Calculated properties

MoO2F2 adsorbed on Mo(110) by optB88-vdW//rev-vdW-DF2 (remark: the same calculation in rev-vdW-DF2 missed its lab check) → adsorption energy (negative if bound) -4.08 eV, formation energy (against Mo(s), HF(g), H2O(g) and H2(g)) -4.87 eV
isolated neutral He–Sb atom pair, lowest state found, positive when the dipole vector (− to +) points toward Sb by scalar-relativistic r²SCAN → dipole moment (0.8 Å apart) -1.91 D, dipole moment (0.9 Å apart) -1.83 D, dipole moment (1 Å apart) -1.71 D, dipole moment (1.1 Å apart) -1.60 D, dipole moment (1.2 Å apart) -1.48 D, dipole moment (1.3 Å apart) -1.37 D
polar orthorhombic (Pca21) HfO2 with La on 6.25% of the cation sites and Ta on 6.25% of the cation sites, (001) film at -2% biaxial strain, one quasi-random Hf28La2Ta2O64 cell by r²SCAN+rVV10 (remark: not checked against measurements) → lattice constant a 5.150 Å, lattice constant b 4.957 Å, lattice constant c 5.152 Å
Ru2Al3 (I4/mmm), randomly placed interstitial O atoms, 6.0 per 100 lattice sites by PBEsol (remark: a cell changed shape, which a film might not allow) → density of states at the Fermi level 0.29 states/(eV atom)
bare Rh(111), F atom (bonded to C; F-C 1.35 Å; one of 4 alike) of intact adsorbed hexafluorobutadiene, coverage 1.01 per nm² by r²SCAN+rVV10 → height above the adsorbate-free surface's top heavy atom 2.9 Å
amorphous InGaZnO4, O atom (neighbours Ga at 1.86 Å (which has 4 O), Ga at 1.88 Å (4 O), Zn at 2.05 Å (5 O)), defect-free, quenched sample 1, 1 eV broadening, energy scale calibrated to ZnO's measured peak by LAK with a full core hole on r²SCAN geometries (remark: not checked against measurements; a learned potential made the glass) → peak cross-section of the O K-edge absorption (1st of 2 peaks) 1.07 Mb, peak cross-section of the O K-edge absorption (2nd of 2 peaks) 0.76 Mb
gas-phase dissociative electron attachment e⁻ + TiCpBr2 → TiCpBr + Br⁻ by B2GP-PLYP-D3(BJ)//ωB97X-D3(BJ) (remark: not checked against measurements) → thermochemical threshold energy at 0 K 0.62 eV
Co (#194), B trapped at a vacancy, FM, equilibrium vacancies, p(B$_2$H$_6$) = p(H$_2$) = 1 bar, compound formation neglected by PBEsol on rescaled RPBE geometries (remark: not checked against measurements; beyond the dilute limit, so only a formal value) → log10 of the solubility in B atoms per host atom (100 °C) -0.7, log10 of the solubility in B atoms per host atom (400 °C) 2.7, log10 of the solubility in B atoms per host atom (800 °C) 4.4
cleavage of the CrF–F bond in gas-phase CrF$_2$ by PBE0-D3(BJ)//ωB97X-D3(BJ) (remark: not checked against measurements) → bond dissociation energy at 0 K 4.97 eV
1T-PtS$_2$ monolayer, free-standing, with one top-side S point vacancy and one Nb atom by RPBE on r²SCAN+rVV10 geometries (remark: not checked against measurements; assumes that the spin changes freely; a lower state that displaces an atom of the sheet isn't counted) → barrier to pass through the sheet from its deepest site 1.77 eV
non-crystalline HfO$_2$ with 6.7 surface OH groups per square nanometer, reaction [C2H5O]* + HfCl4 → Cl* + [C2H5O]HfCl3 at a full inhibitor layer of ethanol (bound by EtOH + OH* → C2H5O* + H2O; 5.9 per nm²), A = 1.19 nm² per cell by optB88-vdW//r²SCAN+rVV10 (remark: not checked against measurements; one patch of a glass that a learned potential made) → reaction energy (from the separated reactants to the separated products) -0.24 eV
F_O defect in a-In-Ga-Zn-O with a cation ratio of In:Ga:Zn = 1:4:1, for E$_F$ at the conduction band minimum and ½F$_2$ and ½O$_2$ reservoirs, at the oxygen site formerly bound to gallium at 1.83, 1.92 and 2.15 Å by r2SCAN (remark: a learned potential made the glass; not checked against measurements; one site in one model) → formation energy (charge +1) -0.49 eV